Simulation summary

1. one N atom replacing one O atom in amorphous In-Ga-Zn oxide (In:Ga:Zn atomic ratio 2:1:1), at an O site originally bonded to Zn at 1.98 Å, In at 2.07 Å, In at 2.15 Å, In at 2.28 Å: DD-PBE0 (remark: a learned potential made the glass; not checked against measurements, and a related check on crystals missed; a single hole may be bound too weakly; one site in one model) effective Hubbard correlation energy U of the defect -0.94 eV
2. CuAl$_{2}$ (space group I4/mcm, No. 140), free-standing (100) nanofilm (thickness 1.1 nm), 11 atomic layers, both faces Al-terminated and cut 1.09 Å above the next Al layer: r2SCAN (remark: not checked against measurements) energy ΔE above the bulk crystal at T = 0 K with Al metal as the reservoir for atoms in excess of stoichiometry 0.208 eV/atom, excess energy per unit nominal surface area at 0 K with metallic aluminum as the reference for surplus atoms 1.28 J/m2
3. gas-phase dissociation Ru(Me-amd)2(CO) → Ru(Me-amd)(CO) + Me-amd, Me-amd: N,N'-dimethylacetamidinato: ωB97M-V//ωB97X-D3(BJ) (remark: not checked against measurements) dissociation energy at 0 K 3.53 eV
4. polar Pca2_1 ZrO$_{2}$(001) slab between the V faces of two VN(111) electrodes shorted together, 8 cation planes thick, rock-salt VN strained to fit the film, abrupt single-domain model, polarization counted from cubic fluorite: PBEsol with a finer k-mesh on r²SCAN+rVV10 geometries (remark: the same calculation in r2SCAN+rVV10 missed its lab check; the electrode is strained by up to 5.0%; includes any change in the interface's bonding) Φ$_{n}$(P away from electrode) − Φ$_{n}$(P toward electrode) -0.20 eV
5. quartz (SiO$_{2}$) (space group P3$_{2}$21, No. 154), Pd on the Si site (PdSi), in its lowest form at each charge: HSEsol (remark: the supercell may bias an open shell's anisotropy; not checked against measurements) ∂E^f/∂ε$_{biax}$, (001) plane, tensile ε > 0, q = +1, E$_{F}$ = VBM 70 meV/%, strain sensitivity of the defect formation energy under [100] uniaxial tensile stress, signed minimum over orientations (q = +1, Fermi level at VBM) 0 meV/%, max. dE_f/dε over orientations (uniaxial stress ∥ [100], tensile ε > 0, q = +1, E$_{F}$ = E$_{VBM}$) 49 meV/%
6. gaseous SnMe3(CH2tBu), name: trimethyl(neopentyl)tin: ωB97M-V//ωB97X-D3(BJ) energy change on structural relaxation of the cation after vertical ionization -0.94 eV
7. OH⁻ + HCO fragmentation channel in DEA to gaseous HCOOH, parent molecule: formic acid: CCSD(T)//ωB97X-D3(BJ) (remark: not checked against measurements) 0 K thermochemical threshold energy 2.83 eV
8. pair of neutral S and La atoms in vacuum, lowest electronic state found, head-on collision, by centre-of-mass energy: scalar-relativistic ωB97M-V (remark: not checked against measurements) r$_{min}$(E = 1000 eV) 0.581 Å, r$_{min}$(E = 3000 eV) 0.3945 Å
9. heavily boron-doped Si$_{3}$Ge (P-4m2) with 12.5% germanium-site substitution (1.5×10²¹ cm⁻³), ordered alloy, periodic array of neutral dopants, at the undoped r2SCAN lattice: r2SCAN (remark: the same calculation in HSE06 missed its lab check) spin-orbit correction to the optical mass of the rigid-band host at equal hole concentration 2 %
10. non-crystalline In–Ga–Zn oxide with [In]:[Ga]:[Zn] = 1:1:2, O atom (bonded to 4 Zn; 3.09 Å from the defect) at an O vacancy holding one H (charge +1; as H on metal; the missing O was bonded to 2 In and 2 Zn; nearest metals In at 1.9 Å, Zn at 2.5 Å, In at 2.6 Å, Zn at 3.0 Å and Zn at 3.4 Å): r2SCAN (remark: such values missed their lab check; a learned potential made the glass; the sign means little, as η is near 1) NQCC C_Q for ¹⁷O -2.38 MHz, EFG tensor asymmetry 0.92
11. a-Hf$_{2}$Si$_{2}$O$_{5}$N$_{2}$, reaction Si-O + HF → Si-F + H-O of one molecule with one Si-O bond, at one 1.6 Å bond picked for a low transition state, with the attacked Si bonded to 3 O and 1 N, and the leaving O to 1 Si and 1 Hf at an angle of 137° to the bond: PBE0-D3(BJ) on r²SCAN+rVV10 geometries (remark: not checked against measurements; a learned potential made the glass; other bonds change too; the search is unsure in glasses with a metal) ΔE(free molecule + empty glass → pre-reaction complex) -0.41 eV
12. Pca2₁ Hf$_{0.5}$Zr$_{0.5}$O$_{2}$ with 3.12% Ba on cation sites, compensated by vacancies on 1.56% of O sites, stress-free, one quasi-random Zr16Hf15BaO63 cell, lowest unconstrained path found for polarization reversal in 32 formula units: r2SCAN (remark: not checked against measurements) ΔE$_{sw}$ (switching barrier) 55.9 meV per formula unit
13. amorphous oxide of Ga and Zn in the atomic ratio 5:1, O atom (bonded to 2 Ga and 1 Zn at 1.82 to 2.12 Å), defect-free, quenched sample 1: LAK on r²SCAN geometries (remark: such values missed their lab check; a learned potential made the glass) NQCC C_Q for ¹⁷O 4.94 MHz
14. gaseous Sn(NH2)2, name: diamidotin: ωB97M-V//ωB97X-D3(BJ) energy change on structural relaxation of the cation after vertical ionization -0.42 eV
15. one In atom on free-standing monolayer h-BN with a V_B + 3 O complex (single B vacancy, 3 rim atoms replaced by O): RPBE on r²SCAN+rVV10 geometries (remark: the same calculation in r2SCAN+rVV10 missed its lab check) E$_{sheet}$ + E$_{free}$ atom − E$_{sheet}$+atom at the most stable site -0.07 eV, energy at the top of the pass-through barrier, relative to the atom far from the sheet 4.99 eV, relative energy of the deepest site (zero: adatom on pristine sheet) -0.03 eV, energy at the top of the pass-through path measured from the adatom state on the pristine monolayer 4.89 eV
16. clean m-HfO$_{2}$($\bar{1}$11), surface Hf atom (bonded to 6 O and H, and to C of the adsorbate; 0.8 Å below the adsorbate-free surface's top heavy atom) beside intact adsorbed GaEt3, coverage 0.76 per nm²: r²SCAN ΔSCF on r²SCAN+rVV10 geometries (remark: its lab check passed, but had no case like this; its calibration, in a metal, may not carry over; less sure for a transition metal in a compound) binding energy E$_{b}$ of the hafnium 4f7/2 level with respect to the vacuum level of the surface without adsorbates (calibrated to one measured line) 21.62 eV